Simulation summary

tetragonal MnNi15Zn4 (P4/mmm) by r2SCAN meta-GGA => ρλ along the worst axis 17.0 ×10⁻¹⁶ Ω m², transport spin polarization Pt 31 %
LaY2Pt2 (P4/mbm) by r2SCAN meta-GGA => mean Bader basin volume V_Bader of La 27.2 Å³, mean Bader basin volume V_Bader of Y 16.4 Å³, mean Bader basin volume V_Bader of Pt 31.6 Å³
monoclinic PaO(AsO4) (C2/c) by r2SCAN meta-GGA => Pugh ratio (K/G) 1.45, longitudinal acoustic velocity 3.71 km s⁻¹, transverse sound velocity 2.22 km s⁻¹, average sound velocity 2.46 km s⁻¹, Debye temp. 286 K, κ_min 0.69 W/m-K
monoclinic Ca3Sc2Bi4 (C2/m) by r²SCAN+rVV10 => solar absorptance at zero transmittance 57 %, fraction of daylight transmitted by a 10-nm-thick film 31 %, hyperbolic spectral bandwidth Δ(ħω) 0.00 eV, mean ε2 over 800–2500 nm (interband only, no Drude term) 8.9
AuGaI3Br (P1) by HSE06 hybrid DFT => computed band gap 3.0 eV
orthorhombic Mg2Ag5Al5 (Pmmm) by r2SCAN meta-GGA => imaginary part of the dielectric constant due to interband transitions at 3 eV 13, imaginary part of the dielectric constant due to interband transitions at 5 eV 2.7
rhombohedral Cu6In (R-3) by r2SCAN meta-GGA => ρλ along the worst axis 8.97 ×10⁻¹⁶ Ω m²
W4Rh5Cu (Pmmm) by r2SCAN meta-GGA => formation enthalpy -0.1 eV per atom
monoclinic Sr2CrRuO6 (C2/m) by r²SCAN+U => hydrostatic pressure coefficient of the energy gap -13.5 meV/GPa, computed dE_g/d ln V 2.43 eV, computed aV (lowest direct gap) 1.00 eV, log-log slope of magnetic moment versus volume 0.50, B 179 GPa
La3Mg2Zn7 (R-3m) by r2SCAN meta-GGA => closest Zn–Zn contact distance 2.75 Å, shortest Mg–Zn bond length 2.78 Å, shortest La–Zn bond length 3.22 Å, shortest La–Mg bond length 3.28 Å
TiPd9In2 (P4/mmm) by r2SCAN meta-GGA => closest Pd–Pd contact distance 2.73 Å, shortest Ti–Pd bond length 2.73 Å, shortest Pd–In bond length 2.80 Å
rhombohedral Ti2V3Fe (R-3m) by r2SCAN meta-GGA => formation enthalpy -0.1 eV per atom
Ba2UAs3 (C2/m) by r²SCAN+rVV10 => mean net atomic charge of Ba from Bader analysis 1.31 e, mean net atomic charge of U from Bader analysis 1.75 e, mean net atomic charge of As from Bader analysis -1.46 e
cubic Ru2HfIn (Fm-3m) by r2SCAN meta-GGA => 4d-projected local density of states at the Fermi level per eV per ruthenium atom 1.23, 5d-projected local density of states at the Fermi level per eV per hafnium atom 0.50, 5s-projected local density of states at the Fermi level per eV per indium atom 0.12, 5p-projected local density of states at the Fermi level per eV per indium atom 0.49
CaRu2SiAs (I4mm) by r2SCAN meta-GGA => DOS at the Fermi level 0.55 per eV per atom
tetragonal SrAg2Ga2 (I4/mmm) by r2SCAN meta-GGA => C11 107 GPa, C12 19.7 GPa, C13 57.0 GPa, C33 79.3 GPa, C44 23.4 GPa, C66 13.8 GPa